Computed values

Calculations on C substituting for O, with H added, near the a-Al₂O₃/a-InGaZnO₄ interface (1.2 Å into the a-InGaZnO₄ from interface 1) with DFT-r2SCAN (remark: one site in one model; its depth differs with its charge; not checked against measurements) yield an E_b(H) at constant q = -1 (vs. free H atom, E_b > 0 means bound) of 3.24 eV.
Calculations on the reaction Al(CH3CH(CH2)CH3)3* → Al(CH3CH(CH2)CH3)2* + CH3CH(CH2)CH3* on Al/Ni-terminated NiAl(110) precovered with 1.8 acac per nm² (1.64 nm² cell, acac: acetylacetonate) with rev-vdW-DF2 (remark: this method missed its lab check on clean surfaces' barriers) yield a forward activation barrier from the adsorbed reactant of 0.25 eV, a transition-state energy relative to the gas-phase reactant of -0.92 eV and a transition-state energy relative to that on the clean surface, both referenced to the gas phase of 0.25 eV.
Calculations on N on O's site next to Ta on Hf's site in monoclinic HfO2 (P21/c) (charge 0, on the O site with 4 Hf at 2.14 to 2.25 Å) with DFT-r2SCAN yield a Bader charge on a single Hf atom at 4.6 Å from the defect centre of 2.65 e and a Bader charge on a single O atom at 4.7 Å from the defect centre of -1.29 e.
With rev-vdW-DF2, we obtain for the band of the symmetric N-C stretch of CH2 bonded to C and N (mixed with the Si-N stretch of N bonded to two C and Si; C-C stretch of CH3 bonded to C; one mode per cell) at the reacting site after the step O-H* + SiMe3(NEt2) → O-SiMe2(NEt2)* + CH4 on α-cristobalite SiO2(101) with 4.9 single silanols per nm² (1.6 nm² cell) (remark: such values missed their lab check in r2SCAN+rVV10; the product may have lower forms) a harmonic normal-mode frequency of 868 cm^-1.